DFT results

Calculations on monoclinic Al1 As2 Ga2 In1 Sb2 (space group #6) with PET-OMAD-S (machine-learned potential) yield a bulk modulus of 54 GPa.